First-principles data

Formula	Symmetry	System	Functional	Mean distance from Sb to its 4 nearest neighbours [Å]	Mean distance from As to its 4 nearest neighbours [Å]
BAlSbAs	Pc	2 + 2 superlattice	DFT-PBEsol	2.470	2.291